First-principles data

Formula; Space group; Method; Result
cubic B6Yb; Pm-3m; r2SCAN meta-GGA; "mean net atomic charge of Yb from Bader analysis 1.66 e; mean net atomic charge of B from Bader analysis -0.28 e"
rhombohedral Ag2Cl6KPu; R-3; r2SCAN+U; "mean net atomic charge of K from Bader analysis 0.87 e; mean net atomic charge of Ag from Bader analysis 0.62 e; mean net atomic charge of Pu from Bader analysis 2.06 e; mean net atomic charge of Cl from Bader analysis -0.70 e"